DFT results

NiRu [R-3m], +1.5% biaxial strain in the (0001) plane / GGA-PBE / volume: 12.8 Å³/atom
Hf2CSi [R-3m] / GGA-PBE / volume: 15.6 Å³/atom
hexagonal GaP, +0.75% biaxial strain in the (0001) plane / GGA-PBEsol (remark: doubtful) / mean electronic relative permittivity: 10.46 / long-wavelength refractive index (mean over directions): 3.234 [experiment: unstrained GaP (F-43m): electronic permittivity 9.075 (single crystal), refractive index 3.2 (298 K)]
Al₂NiCo [P4/mmm] / GGA-PBE / density of states within about 0.2 eV of the Fermi level: 0.467 states/eV per atom / mean Fermi velocity: 4.880 10⁵ m/s / spin polarisation near the Fermi level: 19.85 % / largest spin moment on one atom: 0.536 μB
V₂TiHfO₈ [P2] / GGA-PBE / formation energy: -2.74 eV/atom
Pt4S5Se3 [Cm] / GGA-PBEsol / mean distance from the Pt site to its 6 nearest neighbours: 2.423 Å
ScYN₂ [C2/m] / PET-OMat-S (machine-learned potential) / volume: 13.2 Å³/atom
GaAlNSb [R3m] / GGA-PBE / lowest optical phonon at the zone centre (negative if imaginary): 48.81 cm⁻¹
rutile (TiO₂), +2% uniaxial strain along [100] / GW (G0W0@PBEsol) / calculated smallest direct gap: 3.407 eV [experiment: unstrained TiO2 (rutile, P42/mnm): smallest direct gap 3.2 eV]
Al₈NiCuMo₂ [P4/mmm], -2.4% biaxial strain in the (100) plane / PET-MAD-S 1.6 (machine-learned potential) / energy relative to the unstrained cell: 10.96 meV/atom / mean in-plane stress, positive in tension: -4.353 GPa
In4AlN2As3 [C2] / GGA-PBE (remark: doubtful: it includes the strain energy of another functional's geometry) / formation energy: -0.13 eV/atom
InGa2Al2P5 [Cm] / r2SCAN meta-GGA / formation energy: -0.57 eV/atom
ZnPb₆Se₇ [R-3m] / r2SCAN meta-GGA (remark: doubtful: it includes the strain energy of another functional's geometry) / formation energy: -0.62 eV/atom
SnGeSeTe, 2D slab, +3% uniaxial strain along a shortest lattice vector / rev-vdW-DF2 / transverse strain in the plane: -2.547 %
Al₂Ir [Fm-3m] / r2SCAN meta-GGA / density of states within about 0.2 eV of the Fermi level: 0.398 states/eV per atom / mean Fermi velocity: 8.897 10⁵ m/s
Ni4SiGe3 [Pm], -2.4% biaxial strain in the (100) plane, other dimensions held / r2SCAN meta-GGA / density of states within about 0.2 eV of the Fermi level: 0.259 states/eV per atom